Q: What does PBEsol give for the double perovskite Ca2FeOsO6(010) surface (thickness t = 11.0 Å) (remark: doubtful)?
A: The surface energy is 1.26 J/m².

Q: What does PBEsol give for a (101) thin film of Pt1 Te1 (~14 Å thick, outermost Te replaced by Se)?
A: The WF is 5.15 eV.

Q: What does LDA give for the β-TiCu4(100) surface (thickness t = 8.9 Å) (remark: doubtful: it includes the strain energy of another functional's geometry)?
A: The surface energy is 2.26 J/m².

Task: estimate the r²SCAN result for a Mg_In center in Hf2 In1 Pd3 (P-3m1, no. 164) (1 of 6 replaced).
Answer: near-Fermi-level density of states (DOS, window half-width ≈ 0.4 eV) 0.580 states/eV per atom

Q: What does r2SCAN+rVV10+SOC give for the Al4 Ir3(0001) surface (R-3m, no. 166) (thickness t = 13.5 Å)?
A: The surface energy is 1.94 J/m².

Q: What does HSE06 give for a La_Sr center in Al1 O6 Sr2 Ti1 (Fm-3m, no. 225) (1 of 8 replaced)?
A: The substitutional energy is -4.52 eV.

Task: estimate the PBEsol result for Ca1 Ga1 Si1 Zn2 (I-4m2, no. 119).
Answer: bulk modulus 69 GPa

Q: What does r²SCAN give for a neutral Te vacancy (next to 3 Cr and 1 In) in InCr3VTe8 (R3m) (26-atom cell)?
A: The mean outward displacement of first-shell atoms from the defect site is -0.206 Å and the maximum change in position of a host atom is 0.964 Å.

Task: estimate the MACE-MPA-0 (machine-learned potential) result for In2AlAs3 (Cmc21).
Answer: formation energy -0.32 eV atom⁻¹

Q: What does PBEsol give for HgZn2CdS4 (Pm)?
A: The longitudinal sound velocity v_l (polycrystalline) is 4.271 km/s, the v_t (polycrystal) is 2.072 km/s and the θ_D from the mean sound velocity is 247.1 K.

Q: What does HSE06 give for the Au1 Ba1 Sn1(11-20) surface (P-6m2, no. 187) (thickness t = 7.3 Å)?
A: The near-Fermi-level density of states (DOS, window half-width ≈ 0.2 eV) is 0.545 states/eV per atom.

Q: What does rev-vdW-DF2 give for Ni substituting for Nb in 1T-NbSe2 (P-3m1) (11.1% Ni)?
A: The near-Fermi-level density of states (DOS, window half-width ≈ 0.4 eV) is 0.539 states/eV per atom.